Simulation summary

r2SCAN+rVV10 on rev-vdW-DF2 geometries run on hexagonal 4H-SiC(0001) with one OH per top-layer Si, ordered monolayer of the aminosilane C16H34F3NSi (O-H* + R-SiMe2(NMe2) → O-SiMe2R* + HNMe2, R = 12,12,12-trifluorododecyl) (remark: not checked against measurements; on the hexagonally stacked one of this polytype's two terraces; a small difference, which magnifies errors; at one density or more, the reference surface relaxed to a lower form) finished: reaction energy per added molecule (on going from 2.04 to 2.44 per nm², negative if favourable) = -1.1 eV, reaction energy per added molecule (on going from 2.44 to 3.05 per nm², negative if favourable) = -0.6 eV
BEEF-vdW on rev-vdW-DF2 geometries run on bare tetragonal SrTiO3(001), TiO2-ended, ordered monolayer of the thiol C4H10S (R-SH → RS* + H*, R = butyl, H* on a surface anion) (remark: not checked against measurements; a small difference, which magnifies errors; at one density or more, protons moved, so the layer isn't quite the equation's product) finished: reaction energy per added molecule (on going from 3.30 to 4.95 per nm², negative if favourable) = -0.9 eV
r2SCAN+rVV10 on rev-vdW-DF2 geometries run on bare Rh(111), ordered monolayer of the phosphonic acid C6H6F9O3P (R-PO(OH)2 → RPO3H* + ½ H2, R = 1H,1H,2H,2H-perfluorohexyl) (remark: not checked against measurements; a small difference, which magnifies errors) finished: reaction energy per added molecule (on going from 2.30 to 2.68 per nm², negative if favourable) = -3.1 eV, reaction energy per added molecule (on going from 2.68 to 3.22 per nm², negative if favourable) = -3.0 eV
optB88-vdW on rev-vdW-DF2 geometries run on bare rutile GeO2(110), ordered monolayer of the alcohol C4H10O (R-OH → RO* + H*, R = butyl, H* on a surface anion) (remark: not checked against measurements; sensitive to the slab's thickness; a small difference, which magnifies errors; at one density or more, protons moved, so the layer isn't quite the equation's product) finished: reaction energy per added molecule (on going from 2.80 to 3.74 per nm², negative if favourable) = -1.6 eV, reaction energy per added molecule (on going from 3.74 to 4.20 per nm², negative if favourable) = -0.7 eV
r2SCAN+rVV10 on rev-vdW-DF2 geometries run on pristine (110) face of NiAl, ordered monolayer of the alkyne C20H38 (R-C≡CH → RCC* + ½ H2, R = octadecyl) (remark: not checked against measurements; a small difference, which magnifies errors) finished: reaction energy per added molecule (on going from 3.46 to 4.33 per nm², negative if favourable) = -3.5 eV
rev-vdW-DF2 run on clean Ti(0001) single-crystal surface, ordered monolayer of the thiol C10H5F17S (R-SH → RS* + ½ H2, R = 1H,1H,2H,2H-perfluorodecyl) (remark: not checked against measurements; r2SCAN+rVV10's magnetism here may be an artefact; a small difference, which magnifies errors; at one density or more, without spin, though the layer may be magnetic) finished: reaction energy per added molecule (on going from 2.25 to 2.69 per nm², negative if favourable) = -3.4 eV, reaction energy per added molecule (on going from 2.69 to 3.37 per nm², negative if favourable) = -2.3 eV
optB88-vdW on rev-vdW-DF2 geometries run on clean Au(111) single-crystal surface, ordered monolayer of the phosphonic acid C6H7O3P (R-PO(OH)2 → RPO3* + H2, R = phenyl) (remark: not checked against measurements; without the herringbone reconstruction; a small difference, which magnifies errors) finished: reaction energy per added molecule (on going from 3.43 to 3.92 per nm², negative if favourable) = 0.4 eV, reaction energy per added molecule (on going from 3.92 to 4.58 per nm², negative if favourable) = 0.4 eV
rev-vdW-DF2 run on H-terminated (111) face of diamond, one H on every top C atom, ordered monolayer of the alkene C12H7F17 (C-H* + R-CH=CH2 → C-CH2CH2R*, R = 1H,1H,2H,2H-perfluorodecyl) (remark: not checked against measurements; a small difference, which magnifies errors) finished: reaction energy per added molecule (on going from 2.61 to 3.04 per nm², negative if favourable) = -1.7 eV, reaction energy per added molecule (on going from 3.04 to 3.65 per nm², negative if favourable) = -0.3 eV
r2SCAN+rVV10 on rev-vdW-DF2 geometries run on clean Mo(110) single-crystal surface, ordered monolayer of the phosphonic acid C11H26NO3P (R-PO(OH)2 → RPO3H* + ½ H2, R = 11-aminoundecyl) (remark: not checked against measurements; a small difference, which magnifies errors) finished: reaction energy per added molecule (on going from 3.58 to 4.09 per nm², negative if favourable) = -4.3 eV, reaction energy per added molecule (on going from 4.09 to 4.77 per nm², negative if favourable) = -5.1 eV
optB88-vdW on rev-vdW-DF2 geometries run on bare Pt(111), ordered monolayer of the thiol C10H5F17S (R-SH → RS* + ½ H2, R = 1H,1H,2H,2H-perfluorodecyl) (remark: not checked against measurements; a small difference, which magnifies errors) finished: reaction energy per added molecule (on going from 2.50 to 3.00 per nm², negative if favourable) = -1.9 eV, reaction energy per added molecule (on going from 3.00 to 3.75 per nm², negative if favourable) = -2.2 eV
rev-vdW-DF2 run on clean W(110) single-crystal surface, ordered monolayer of the carboxylic acid C12H24O2 (R-COOH → RCOO* + ½ H2, R = undecyl) (remark: not checked against measurements; a small difference, which magnifies errors; at one density or more, a carboxylate has bent over, and binds through its carbon too) finished: reaction energy per added molecule (on going from 3.54 to 4.04 per nm², negative if favourable) = -1.7 eV
optB88-vdW on rev-vdW-DF2 geometries run on bare Ag(111), ordered monolayer of the amine C4H11N (R-NH2 → RNH2*, R = butyl) (remark: not checked against measurements; a small difference, which magnifies errors; at one density or more, not every molecule is bonded to the surface) finished: reaction energy per added molecule (on going from 3.97 to 4.63 per nm², negative if favourable) = -0.2 eV, reaction energy per added molecule (on going from 4.63 to 5.56 per nm², negative if favourable) = -1.6 eV
BEEF-vdW on rev-vdW-DF2 geometries run on clean wurtzite ZnO(10-10), ordered monolayer of the amine C6H7N (R-NH2 → RNH2*, R = phenyl) (remark: not checked against measurements; a small difference, which magnifies errors) finished: reaction energy per added molecule (on going from 2.39 to 2.98 per nm², negative if favourable) = -1.4 eV, reaction energy per added molecule (on going from 2.98 to 3.98 per nm², negative if favourable) = -1.0 eV
BEEF-vdW on rev-vdW-DF2 geometries run on clean Al(111) single-crystal surface, ordered monolayer of the alkyne C12H5F17 (R-C≡CH → RCC* + ½ H2, R = 1H,1H,2H,2H-perfluorodecyl) (remark: not checked against measurements; a thicker slab binds a little more weakly; a small difference, which magnifies errors) finished: reaction energy per added molecule (on going from 2.42 to 2.90 per nm², negative if favourable) = -0.8 eV, reaction energy per added molecule (on going from 2.90 to 3.63 per nm², negative if favourable) = -1.5 eV
BEEF-vdW on rev-vdW-DF2 geometries run on hydroxylated rutile SnO2(110), with 4.7 terminal OH and 4.7 bridging OH per nm², ordered monolayer of the aminosilane C8H21NSi (O-H* + R-SiMe2(NMe2) → O-SiMe2R* + HNMe2, R = butyl) (remark: not checked against measurements; sensitive to the slab's thickness; a small difference, which magnifies errors) finished: reaction energy per added molecule (on going from 2.33 to 3.11 per nm², negative if favourable) = 1.4 eV
r2SCAN+rVV10 on rev-vdW-DF2 geometries run on pristine (10-10) face of GaN, ordered monolayer of the carboxylic acid C7H5F9O2 (R-COOH → RCOO* + H*, R = 1H,1H,2H,2H-perfluorohexyl, H* on a surface anion) (remark: not checked against measurements; a small difference, which magnifies errors) finished: reaction energy per added molecule (on going from 2.03 to 2.43 per nm², negative if favourable) = -3.9 eV, reaction energy per added molecule (on going from 2.43 to 3.04 per nm², negative if favourable) = -4.6 eV
BEEF-vdW on rev-vdW-DF2 geometries run on clean Ta(110) single-crystal surface, ordered monolayer of the amine C4H11N (R-NH2 → RNH2*, R = butyl) (remark: not checked against measurements; a small difference, which magnifies errors) finished: reaction energy per added molecule (on going from 3.72 to 4.35 per nm², negative if favourable) = -1.3 eV, reaction energy per added molecule (on going from 4.35 to 5.21 per nm², negative if favourable) = -0.1 eV
rev-vdW-DF2 run on bare WC(0001), ending in W, ordered monolayer of the amine C18H39N (R-NH2 → RNH2*, R = octadecyl) (remark: not checked against measurements; a small difference, which magnifies errors) finished: reaction energy per added molecule (on going from 3.90 to 4.55 per nm², negative if favourable) = -2.3 eV, reaction energy per added molecule (on going from 4.55 to 5.47 per nm², negative if favourable) = -2.1 eV